Within r2SCAN, NiPdZn$_6$ (P4/mmm, tetragonal) is found to have a bulk modulus of 133 GPa.

SrAu$_8$Al$_4$ (I4/mmm, tetragonal) was studied in r2SCAN, where its bulk modulus equals 111 GPa.

Pd$_2$In (Pnma, orthorhombic) was studied in r2SCAN, where its bulk modulus equals 146 GPa.

Within r2SCAN, Sc$_7$As$_2$Te$_2$ (Imm2, orthorhombic) is found to have a bulk modulus of 79 GPa.

Within r2SCAN, RuSbO4 (P2_1/c) is found to have a bulk modulus of 228 GPa.

Within r2SCAN, Ta$_2$Si (Pnma, orthorhombic) is found to have a bulk modulus of 221 GPa.

Within r2SCAN+rVV10, La$_6$As$_3$TeSe$_2$ (C2/m, monoclinic) is found to have a bulk modulus of 70 GPa.

Y4PtPS2 (P2/m) was studied in r2SCAN, where its bulk modulus equals 86 GPa.

Within r2SCAN, U$_2$RhC$_2$ (I4/mmm, tetragonal) is found to have a bulk modulus of 165 GPa.

Within r2SCAN, Sr2Ca3Ga4 (P21/c) is found to have a bulk modulus of 30 GPa.

Ca6HfO8 (Fm-3m) was studied in r2SCAN, where its bulk modulus equals 109 GPa.

Within r2SCAN, Sc$_4$MgRuGa$_2$ (R-3m, rhombohedral) is found to have a bulk modulus of 87 GPa.